Computed values

We ran r2SCAN on the cubic Ti2Co6B(100) surface (No. 225) (terminated by half a plane of Co, with Co4B beneath) and found that its work function φ is 4.40 eV. When K on Ba's site in Ba2Sn (Pnma) (site 4c at 0.02 0.25 0.18) is calculated with DD-RSH-CAM, the (0/-) level relative to the valence band maximum is 0.00 eV and the (0/-) level's depth below the conduction band minimum is 0.24 eV. We ran r2SCAN on the monoclinic Sc6SiTe5(10-1) surface (No. 12) (Sc-terminated, with Sc4SiTe5 beneath) and found that its surface energy is 0.50 J/m2. We ran HSE06 on aluminum replacing silicon (Al_{Si}) in hexagonal La3AgSiSe7 (No. 173) (remark: further charges may be stable) and found that its (+/-) level relative to the valence band maximum is 0.17 eV and its (+/-) level's depth below the conduction band minimum is 2.19 eV. We ran HSE06 on the tetragonal Sr2MgRhO6(001) surface (No. 87) (Sr2O2-terminated, with MgRhO4 beneath, from the bulk band edges) and found that its electron affinity (EA) is 4.30 eV. When a vacant magnesium site (Va_{Mg}) in alpha-MgSO4 is calculated with HSE06 (remark: further charges may be stable), the (-/2-) level relative to the valence band maximum is 1.62 eV and the (-/2-) level's depth below the conduction band minimum is 6.17 eV. We ran r2SCAN with HSE06 band edges on interstitial silver (Ag_{i}) in triclinic Ag10Si3S11 (No. 2) (Δμ at the growth limit of lowest defect ΔHf) and found that its defect formation enthalpy with the Fermi energy at midgap is 0.64 eV. When the (100) surface of Ca2Rh3O8 (C2/m) (ending in Ca over 4 O) is calculated with r2SCAN, the local magnetic moment of the topmost Rh atoms is 0.43 μB. When the (21-34) surface of La3BiO6 (R-3) (ending in LaO2 over La) is calculated with r2SCAN, the surface relaxation Δz of the outer La atoms (relative to the slab center, outward positive) is -0.16 Å. When the dittmarite-type KMgPO4·H2O(010) surface (K-terminated, with O beneath, from the bulk band edges) is calculated with r2SCAN, the electron affinity (EA) is -0.68 eV. When a dilute Ni solute in eta-AuSn4 (No. 68) is calculated with r2SCAN (remark: it replaces Au), the enthalpy of dissolution per solute atom at saturation is 0.08 eV and the solute-induced volume change is -12.1 Å³ per solute atom. We ran r2SCAN on a dilute Cu solute in TaMoN (P4/nmm) (remark: it replaces Ta) and found that its enthalpy of dissolution per solute atom at saturation is 1.09 eV and its solute-induced volume change is 0.0 Å³ per solute atom. We ran r2SCAN on a dilute In solute in tetragonal CaNi4Sn2 (No. 140) (remark: it replaces Sn) and found that its enthalpy of dissolution per solute atom at saturation is 0.18 eV and its solute-induced volume change is 0.5 Å³ per solute atom. When the (100) surface of Al8SbAs7 (F-43m) (ending in half a plane of Al over 4 As, from the bulk band edges) is calculated with HSE06, the electron affinity (EA) is 4.04 eV. We ran HSE06 on a vacant arsenic site (Va_{As}) in monoclinic As2SeS2 (No. 14) (4e site (0.29, 0.67, 0.98)) and found that its (+/-) level relative to the valence band maximum is 0.90 eV, its (+/-) level's depth below the conduction band minimum is 0.89 eV, its (-/3-) level relative to the valence band maximum is 1.73 eV and its (-/3-) level's depth below the conduction band minimum is 0.06 eV. When a random alloy of ZnSn0.625Ge0.375P2 (No. 122) is calculated with HSE06, the energy gap to the conduction band edge at the zone-boundary point k = (0.5, 0.5, 0) is 1.87 eV, the energy gap Eg from the VBM to the CB valley at k ≈ (0.14, 0, 1) is 1.90 eV and the energy gap Eg from the VBM to the CB valley at k ≈ (0, 0, 0.66) is 2.09 eV.